clean Cu(111) + 4.6 H/nm², recoil ejection of CuH from the surface, whole CuH group kicked away from the surface along its normal, ligands shared with neighbours included, 9 Cu-Cu, 1 Cu-H and 2 H-Cu surface bonds, Cu 0.91 Å below the topmost atom, 0.66 nm² slab cell at 0 K by r2SCAN (remark: this method missed its lab check on differences between elements' cohesive energies) -> frozen-fragment dissociation energy for loss of neutral CuH 5.01 eV
Si(110), with one H on each top Si atom, then modified (added H: 3.2 per nm²), recoil ejection of H from the surface, kick along the outward normal to the H atom, which has 1 H-Si bond to the surface and is outermost, 1.25 nm² cell at 0 K by r2SCAN (remark: this method missed its lab check on differences between elements' cohesive energies) -> unrelaxed removal energy of neutral H (all atoms fixed) 3.82 eV
rearranged form of bare monoclinic HfO2(001), then modified (O replaced by 2 F: 11.4 per nm²), recoil ejection of HfF from the surface, kick along the outward normal to the group HfF as a whole with ligands that it shared with its neighbours, which has 3 Hf-O, 3 Hf-F and 1 F-Hf bonds to the surface and whose Hf lies 1.41 Å below the highest atom, 1.06 nm² cell at 0 K by r2SCAN+rVV10 on r2SCAN geometries (remark: not checked against measurements) -> frozen-fragment dissociation energy for loss of neutral HfF 23.28 eV
clean Al(100) + 12.6 F/nm², recoil ejection of AlF from the surface, kick along the outward normal to the group AlF as a whole with ligands that it shared with its neighbours, which has 5 Al-F, 2 Al-Al and 1 F-Al bonds to the surface and whose Al lies 1.16 Å below the highest atom, 1.27 nm² cell at 0 K by PBEsol on r2SCAN geometries (remark: the same calculation in r2SCAN missed its lab check on differences between elements' cohesive energies) -> frozen-fragment dissociation energy for loss of neutral AlF 9.03 eV